Computed values

## monoclinic FrRbCu2Po2 in Cm
r2SCAN+rVV10 results
volume: 35.7 Å³/atom

## spinel AgIn5S8
r2SCAN results
mean Bader charge (Ag): 0.45 e
mean Bader charge (In): 1.44 e
mean Bader charge (S): -0.96 e

## CuMg2Se3 in P63/mcm
r2SCAN results
volume: 21.2 Å³/atom

## hexagonal Ca6PtP2 in P-62m
r2SCAN+rVV10 results
permittivity at 633 nm (ε1): 1.4
permittivity at 633 nm (ε2): 10

## SrNiPt in P63/mmc
r2SCAN results
permittivity at 633 nm (ε1): 3.7
permittivity at 633 nm (ε2): 18

## tetragonal AgAuBi in P4/nmm
r2SCAN results
resistivity times mean free path along worst axis: 13.3 ×10⁻¹⁶ Ω m²

## triclinic C18H20N2O14S2 in P-1
r2SCAN+rVV10 results
elastic constant (C44): 3.2 GPa
elastic constant (C55): 8.1 GPa
elastic constant (C66): 5.1 GPa
elastic constant (C14): 2.2 GPa
elastic constant (C15): 7.0 GPa
elastic constant (C16): 5.0 GPa

## orthorhombic Th2NiB10 in Pbam
r2SCAN results
theoretical band gap: 0.00 eV

## cubic TiMnFe4 in F-43m
r2SCAN results
volume: 12.9 Å³/atom

## monoclinic NbVSb4 in Cm
r2SCAN results
volume: 21.9 Å³/atom

## cubic NiCuP in F-43m
r2SCAN results
colour CIELAB (L*): 67
colour CIELAB (a*): 10
colour CIELAB (b*): 7
colour CIELAB (C*): 12

## CsU2O4F5 in Cmcm
HSE06 results
theoretical least direct gap: 4.98 eV
theoretical band gap with spin-orbit coupling: 4.37 eV
theoretical least direct gap with spin-orbit coupling: 4.37 eV

## α-bismuth tin oxide in Cc
r2SCAN results
bulk modulus: 117 GPa

## monoclinic Sc2Pd2Ga3 in C2/m
r2SCAN results
permittivity at 633 nm (ε1): -5.2
permittivity at 633 nm (ε2): 15

## hexagonal Y3C2Sb in P6_3/mmc
r2SCAN results
permittivity at 633 nm (ε1): 4.1
permittivity at 633 nm (ε2): 13

## rhombohedral SrPd12Si6 in R-3m
r2SCAN results
reflectance (450 nm): 46 %
reflectance (550 nm): 51 %
reflectance (633 nm): 51 %
reflectance (650 nm): 52 %